Simulation summary

PBEsol predicts that AlBa2O6V (Fm-3m, no. 225) (remark: doubtful) has a hole effective mass m_h* harmonically averaged over directions of 1.287 m_e.
r2SCAN gives Ag2HgSe3SiTe (Pmn21, no. 31) (remark: doubtful: the gap is so narrow that the bands may be inverted) a hole effective mass m_h* harmonically averaged over directions of 0.667 m_e.
LDA predicts that La2SSeTe (P2/m, no. 10) (remark: doubtful) has a hole effective mass m_h* harmonically averaged over directions of 0.653 m_e.
PBEsol gives N4O2Ti3Zr (Cm, no. 8) a hole effective mass m_h* harmonically averaged over directions of 0.351 m_e, a polycrystalline shear modulus in the Voigt-Reuss-Hill approximation of 95.96 GPa, a Hill-averaged Young's modulus of 245.1 GPa, a max. Γ phonon freq. (computed cell) of 701.8 cm⁻¹, a Poisson's ratio (Hill) of 0.277 and a longitudinal acoustic velocity (polycrystalline average) of 8.122 km s⁻¹.
r2SCAN predicts that Pb6S2Te3Se (Amm2) has a hole effective mass m_h* harmonically averaged over directions of 0.151 m_e.
BEEF-vdW predicts that BeZn3S3Te (P3m1) has a hole effective mass m_h* harmonically averaged over directions of 0.287 m_e.
PBEsol predicts that Mg5SSe3Te2Zn (P1, no. 1) has a hole effective mass m_h* harmonically averaged over directions of 0.509 m_e, a polycrystalline shear modulus in the Voigt-Reuss-Hill approximation of 14.79 GPa, a Hill-averaged Young's modulus of 40.01 GPa, a max. Γ phonon freq. (computed cell) of 326.2 cm⁻¹, a Mg5ZnS3Se3–Mg5ZnTe3Se3 mixing energy (R3 endmembers as reference) of -1.089 meV per atom and a Poisson's ratio (Hill) of 0.352.
HSE06 gives CaO6SrTeZn (Cm, no. 8) (remark: doubtful) a hole effective mass m_h* harmonically averaged over directions of 1.242 m_e.
SCAN+rVV10 gives CdH6MgSr (P312, no. 149) a hole effective mass m_h* harmonically averaged over directions of 0.651 m_e.
r2SCAN+rVV10 gives Pt2S2ClF3 (P1) a hole effective mass m_h* harmonically averaged over directions of 2.350 m_e, a polycrystalline shear modulus in the Voigt-Reuss-Hill approximation of 10.96 GPa, a Hill-averaged Young's modulus of 28.43 GPa and a Poisson's ratio (Hill) of 0.297.
r2SCAN+rVV10 gives OS5Sn4 (Cm, no. 8) a hole effective mass m_h* harmonically averaged over directions of 1.375 m_e and a max. Γ phonon freq. (computed cell) of 522.2 cm⁻¹.
SOGGA11 predicts that SrBe2P2 (I4/mmm) has a hole effective mass m_h* harmonically averaged over directions of 0.480 m_e, a polycrystalline shear modulus in the Voigt-Reuss-Hill approximation of 36.60 GPa, a Hill-averaged Young's modulus of 92.10 GPa, a c11 of 154.9 GPa and a c12 of 12.46 GPa.
TASK predicts that Li2YAlO4 (I-42m) has a hole effective mass m_h* harmonically averaged over directions of 2.209 m_e.
HSE06 gives Cs2H6IrK (Fm-3m, no. 225) (remark: doubtful) a hole effective mass m_h* harmonically averaged over directions of 8.624 m_e.
PBEsol gives Ba3S4Sr (Cmmm, no. 65) a hole effective mass m_h* harmonically averaged over directions of 0.518 m_e, a polycrystalline shear modulus in the Voigt-Reuss-Hill approximation of 27.83 GPa, a Hill-averaged Young's modulus of 69.88 GPa, a Poisson's ratio (Hill) of 0.255 and a longitudinal acoustic velocity (polycrystalline average) of 4.461 km s⁻¹.
PBEsol predicts that Al2Ga2In3P7 (R3m, no. 160) has a hole effective mass m_h* harmonically averaged over directions of 0.229 m_e, a polycrystalline shear modulus in the Voigt-Reuss-Hill approximation of 40.07 GPa, a Hill-averaged Young's modulus of 102.3 GPa, a c11 of 135.3 GPa and a c12 of 48.44 GPa.